Q: What does HSE06 give for Au on a lattice site in cubic carbon (Fd3̄m, cubic) (charge -2, spin 1/2, about Cs symmetry, nucleus: C with 4 C at 1.52 to 1.55 Å, 2.32 Å from the atom with the most spin, mean of 2 alike)?
A: The ¹³C Fermi contact term a is 32.5 MHz, the ¹³C anisotropic hyperfine parameter b (A∥ = a + 2b) is 2.89 MHz, the Voronoi spin population of the atom is 0.025 electrons, the site-projected net spin of s character (PAW sphere) is 0.005 electrons and the N_p↑ − N_p↓ in the atom's PAW sphere is 0.014 electrons.

Q: What does HSE06 give for C-site O adjacent to Si-site Ge in 4H-silicon carbide (4H polytype, charge +1, spin 1/2, on the hexagonal site of C and the quasi-cubic site of Si, about Cs symmetry, nucleus: C with 4 Si at 1.87 to 1.89 Å, 4.64 Å from the atom with the most spin)?
A: The ¹³C Fermi contact term a is 17.4 MHz, the ¹³C anisotropic hyperfine parameter b (A∥ = a + 2b) is 1.65 MHz, the Voronoi spin population of the atom is 0.017 electrons, the site-projected net spin of s character (PAW sphere) is 0.003 electrons and the N_p↑ − N_p↓ in the atom's PAW sphere is 0.009 electrons.

Task: estimate the HSE06 result for Al-site Ti adjacent to N-site C in w-aluminum nitride (charge +1, spin 1/2, about C3v symmetry, nucleus: C with 1 Ti at 1.97 Å and 3 Al at 1.98 Å, part of the defect and with the most spin).
Answer: ¹³C Fermi contact term a 35.1 MHz, ¹³C anisotropic hyperfine parameter b (A∥ = a + 2b) 56.8 MHz, Voronoi spin population of the atom 0.608 electrons, site-projected net spin of s character (PAW sphere) 0.016 electrons and N_p↑ − N_p↓ in the atom's PAW sphere 0.321 electrons